First-principles data

r2SCAN+rVV10 predicts that a rearranged form of bare monoclinic HfO2(001), after adsorbing 5.7 HBr per nm² (1.05 nm² cell) (remark: a rebuilt layer, which a real surface needn't reach) has a mean net atomic charge (Bader) before modification, surface O that gains 1 added H neighbors of -1.29 e, an avg. Bader partial charge, surface O carrying 1 added H, after modification of -1.31 e, an average initial length of the O–Hf back bonds left unbroken by the modification, for surface O atoms that bond to 1 added H of 1.993 Å and a mean d(O–Hf) of intact back bonds, post-modification, surface O with 1 added H of 2.116 Å.
r²SCAN predicts that H interstitial in 3:2:1 (In:Ga:Zn) amorphous In-Ga-Zn oxide (avg. over O sites with 1 O–In, 2 O–Ga and 1 O–Zn bonds) (remark: a learned potential made the glass; not checked against measurements) has an energy referenced to the average over O sites, charge +1 of 0.12 eV.
HSE06-D3(BJ)//r2SCAN+rVV10 gives the reaction O-Sn(NMe2)3* + O3 → O-Sn(NMe2)2(NMeCH2-OOOH)* (oxidant's insertion; following O-H* + Sn(NMe2)4 → O-Sn(NMe2)3* + HNMe2; the grafted Sn is bonded to one O of the surface) on hydroxylated (101) surface of α-cristobalite SiO₂, 4.9 OH nm⁻², all single silanols (lateral cell area of 1.63 nm²) (remark: not checked against measurements) an overall reaction energy, from the separated reactants to the product of -2.43 eV and a ΔE_rxn from the separated reactants to the product, at the most favourable site found of -2.70 eV.
RPBE on rescaled rev-vdW-DF2 geometries predicts that near-surface diffusion of atomic F into the Mo(110) slab (the most weakly bound atom of an adsorbed layer of 5.3 F atoms/nm² (3 per cell), with the others left on the surface, from its most stable site on the surface to that 2.15 to 4.3 Å deep) (remark: not checked against measurements; the saddle leads to a state with another adatom moved) has an overall ΔE‡ (no ZPE correction) of 5.93 eV.
r2SCAN+rVV10 predicts that the reaction Ru(tmm)(CO)3 → Ru(tmm)(CO)2* + CO* (Ru(tmm)(CO)3 = tricarbonyl(trimethylenemethane)ruthenium) at a full inhibitor layer of CF3COOH (bound by CF3COOH → C2O2F3* + ½ H2; 6.1 per nm²), less one molecule per cell, on clean Cu(111) (slab cell with a surface area of 1.48 nm²) (remark: not checked against measurements; a surface atom is drawn up, over an unknown barrier; the inhibitors move aside, over an unknown barrier) has a reaction energy from the separated reactants to the adsorbed products of 0.96 eV.
r²SCAN predicts that a suspended 0.66 nm diameter [110]-oriented nanowire of Al in Fm3̄m (6 atoms/cell, 300 K, I ∥ wire axis) (remark: not checked against measurements) has a ballistic conductance of 9.94 G₀, a G_ballistic/A of 2.28 ×10¹⁵ S/m², a bulk-normalized ballistic conductance per area of 1.66 and a ratio of electrical conductivity to that of the bulk for a common constant relaxation time of 1.26.
ωB97X-D3(BJ) predicts that gaseous Hf(OH)3 (name: trihydroxohafnium) has a vibrational zero-point energy of 0.999 eV, a lowest harmonic vibrational frequency of 50 cm^-1 and a highest normal-mode frequency (harmonic) of 4038 cm^-1.
r2SCAN+rVV10 predicts that Pt3 cluster adsorbed on monolayer WSe₂ (most stable flat-lying geometry) has a minimum Pt–Pt distance within the cluster of 2.55 Å, a distance to the nearest surface Se atom of 2.34 Å, a sum of the Bader charges of the cluster atoms of -0.25 e, a Σm_Hirshfeld over the cluster atoms (spin only) of 1.8 Bohr magnetons and a binding energy of the cluster to the surface, relative to the free cluster in the same frozen geometry (positive if bound) of 2.53 eV.
B2GP-PLYP-D3(BJ)//ωB97X-D3(BJ) gives gaseous SeOF3 (name: trifluorooxoselenium) (remark: not checked against measurements) an ionization energy without geometry relaxation of 12.08 eV, an AIE of 10.23 eV, an EA_v of 4.07 eV and a VDE of the anion of 6.04 eV.
transition-state theory with Eckart tunneling on ωB97M-V//ωB97X-D3(BJ) predicts that the gas-phase ligand exchange TiBr4 + SiCl4 → TiBr3Cl + SiBrCl3 (remark: not checked against measurements) has a decadic logarithm of the reaction rate constant in cm³ per molecule per second at 100 °C in the high-pressure limit of -32.9, a decadic logarithm of the reaction rate constant in cm³ per molecule per second at 200 °C in the high-pressure limit of -29.0, a decadic logarithm of the reaction rate constant in cm³ per molecule per second at 300 °C in the high-pressure limit of -26.4 and a decadic logarithm of the reaction rate constant in cm³ per molecule per second at 400 °C in the high-pressure limit of -24.6.
optB88-vdW//rev-vdW-DF2 gives an adlayer of EtCp on Al-terminated RuAl(100) (1.07 nm² cell) (remark: not checked against measurements) an average formation energy per adsorbate at a coverage of 0.9 nm⁻², relative to gas-phase CH₄ and H₂ of 5.67 eV, an average formation energy per adsorbate at a coverage of 1.9 nm⁻², relative to gas-phase CH₄ and H₂ of 5.60 eV, an average formation energy per adsorbate at a coverage of 2.8 nm⁻², relative to gas-phase CH₄ and H₂ of 5.59 eV and an average formation energy per adsorbate at a coverage of 3.7 nm⁻², relative to gas-phase CH₄ and H₂ of 5.94 eV.
PBE0-D3(BJ)//ωB97X-D3(BJ) gives electron-impact cracking of SiFI gas to SiI⁺ + F + 2e⁻ (remark: not checked against measurements) a thermodynamic threshold energy at 0 K of 13.26 eV.
transition-state theory with Eckart tunneling on r2SCAN-D4//ωB97X-D3(BJ) predicts that BCl₃ + CH₃OH → BCl₂OCH₃ + HCl (gas-phase protonolysis) (remark: the same calculation in ωB97M-V missed its lab check on rates) has a decadic logarithm of the reaction rate constant in cm³ per molecule per second at 100 °C in the high-pressure limit of -15.3, a decadic logarithm of the reaction rate constant in cm³ per molecule per second at 200 °C in the high-pressure limit of -15.0, a decadic logarithm of the reaction rate constant in cm³ per molecule per second at 300 °C in the high-pressure limit of -14.8 and a decadic logarithm of the reaction rate constant in cm³ per molecule per second at 400 °C in the high-pressure limit of -14.6.
ωB97M-V//ωB97X-D3(BJ) predicts that gaseous ZrEtCl2 (name: dichloro(ethyl)zirconium) (remark: a ground state's spin is unsure) has a ΔE_relax of the anion (neutral geometry → rearranged minimum) of -0.47 eV.
rev-vdW-DF2 predicts that a 6-atom Ti cluster on bare Si(100), with buckled dimers (p(2×2)) (lowest form found, unreacted with the surface) (remark: the same calculation in r2SCAN+rVV10 missed its lab check; an atom lies within the surface; a larger cell may hold a lower, longer shape; rests on an intact structure that is metastable against reacting with the surface; the flat form isn't level) has a binding energy per atom relative to isolated adatoms (positive = bound) of -0.10 eV, an adatom detachment energy (one atom, final state an isolated adatom) of -0.16 eV, an excess energy per atom relative to the bulk metal of 0.07 eV, a cohesive energy per atom of the adsorbed cluster, including its bonding to the surface, vs. free atoms (positive = bound) of 5.31 eV, a binding energy relative to separate adsorbed clusters of 4 and 2 atoms (positive if bound) of 0.48 eV and a binding energy relative to separate adsorbed clusters of 3 and 3 atoms (positive if bound) of 0.58 eV.
PBE0-D3(BJ)//ωB97X-D3(BJ) gives the gas-phase dissociative electron attachment e⁻ + W(OMe)2 → W(OMe) + OCH3⁻ (remark: not checked against measurements; a ground state's spin is unsure) a thermodynamic threshold energy at 0 K of 3.67 eV.